When a neutral Sn self-interstitial in Mo1 Sn1 Te4 in P$\bar{6}$m2 (supercell size: 24 atoms, reference: pure elements) is calculated with DFT-HSE06 (remark: doubtful: it includes the strain energy of another functional's geometry), the defect formation energy is 0.03 eV.
When a neutral Cl vacancy (site 1 of 3) in TaCl4 in C2/m (40-atom cell, Cl-rich) is calculated with PET-OMat-S+D3(BJ) (machine-learned potential), the defect formation energy is 4.26 eV.
We ran DFT-HSE06 on a neutral Hf antisite on the Fe site in Fe1 Hf2 V3 in R$\bar{3}$m (supercell size: 24 atoms, reference: pure elements) (remark: doubtful: it includes the strain energy of another functional's geometry) and found that its defect formation energy is 0.92 eV.
We ran r2SCAN+D3(BJ) on a neutral Ga antisite on the Y site in Cu1 Ga1 Mg3 Y3 Zn1 in P3 (supercell size: 27 atoms, reference: pure elements) and found that its defect formation energy is 1.75 eV.
When a neutral Ir vacancy defect (next to 1 Ir, 3 Mg and 8 Zn) in Ir3 Mg2 Zn6 in C2/m (supercell size: 33 atoms, reference: pure elements) is calculated with PET-OMat-S (machine-learned potential), the defect formation energy is 0.99 eV.
We ran r2SCAN+SOC on a neutral Pb antisite on the Ba site in barium metaplumbate (BaPbO$_3$) in Imma (supercell size: 30 atoms, reference: pure elements) (remark: doubtful: it includes the strain energy of another functional's geometry) and found that its defect formation energy is 4.68 eV.
We ran PBEsol+D3(BJ) on a neutral Te self-interstitial in ordered CdS$_{0.5}$Te$_{0.5}$ in P3m1 (supercell size: 36 atoms, reference: pure elements) (remark: doubtful: it includes the strain energy of another functional's geometry) and found that its defect formation energy is 0.79 eV.
When a neutral Ge vacancy (site 3 of 6) in SnGe6STe6 in Cm (42-atom cell, from the pure elements) is calculated with DFT-HSE06 (remark: doubtful: it includes the strain energy of another functional's geometry), the defect formation energy is 0.70 eV.
We ran DFT-PBEsol on a neutral Cd antisite on the Te site (site 5 of 5) in Cd3 Se1 Te5 Zn3 in P3m1 (supercell size: 36 atoms, reference: pure elements) and found that its defect formation energy is 2.54 eV.
We ran DFT-r2SCAN on a neutral Ti antisite on the Mo site in Mo1 Si3 Ti4 in Cmmm (supercell size: 32 atoms, reference: pure elements) and found that its defect formation energy is -0.10 eV.
When a neutral Br vacancy defect in Br1 Na1 O2 in P2$_1$/c (supercell size: 32 atoms, reference: pure elements) is calculated with DFT-PBEsol, the defect formation energy is 0.69 eV.
When a neutral S vacancy defect (3-fold site) in a sheet of S1 Sb2 Te2 (supercell size: 40 atoms, reference: pure elements) is calculated with DFT-r2SCAN (remark: doubtful: the cells may differ in a second way, such as a distortion that only some of them made, so their differences needn't come from the stated change), the defect formation energy is 1.00 eV.